{"compound": "InScO3", "space_group": "C2/m", "system": "+3% biaxial strain in the (010) plane", "method": "PBE", "first-shell Sc bond distance (max.) [Å]": 2.325, "strain perpendicular to the (010) plane [%]": -1.774}
{"compound": "ScNbS4", "space_group": "P2/m", "system": "+2.25% biaxial strain in the (100) plane", "method": "PBE+D3(BJ)", "first-shell Sc bond distance (max.) [Å]": 2.591, "strain perpendicular to the (100) plane [%]": -0.868}
{"compound": "Sc3InN4", "space_group": "Pmmm", "method": "PBE", "first-shell Sc bond distance (max.) [Å]": 2.291}
{"compound": "YSc6InN8", "space_group": "Cmmm", "method": "PBE", "first-shell Sc bond distance (max.) [Å]": 2.308}
{"compound": "YSc2N3", "space_group": "C2/m", "system": "+1% biaxial strain in the (100) plane", "method": "PBE", "first-shell Sc bond distance (max.) [Å]": 2.345, "strain perpendicular to the (100) plane [%]": -0.435}
{"compound": "thortveitite (Sc2Si2O7)", "space_group": "C2/m", "system": "+1% biaxial strain in the (001) plane", "method": "PBE", "first-shell Sc bond distance (max.) [Å]": 2.228, "strain perpendicular to the (001) plane [%]": -0.989}
{"compound": "Mg2ScTa", "space_group": "Pmm2", "system": "(001) in-plane biaxial strain of +0.8%", "method": "PBEsol", "first-shell Sc bond distance (max.) [Å]": 3.186, "strain perpendicular to the (001) plane [%]": -0.848}
{"compound": "ScGa4Al3N8", "space_group": "Pm", "system": "uniaxial [100] strain of -1%", "method": "r2SCAN", "first-shell Sc bond distance (max.) [Å]": 2.117, "avg. transverse strain ε_T [%]": 0.266}